DFT results

According to ωB97M-V/SMD//B3LYP-D4 with no outer waters, aqueous [TiO(C2H3NO2)(OH)2]²⁻ (distorted square pyramidal, singlet, ligand bound by 1 O on N and 1 carbonyl O; ligand, in any protonation state: acetohydroxamate) has a Wiberg bond order from Ti to the ligand's O on N of 0.60, a Wiberg index for Ti bonding to the carbonyl O of the ligand of 0.43, a Ti–oxo Wiberg bond index of 1.62, a minimum Ti–OH Wiberg bond order of 0.64 and a highest Wiberg bond index (WBI) between Ti and a hydroxide ligand of 0.71.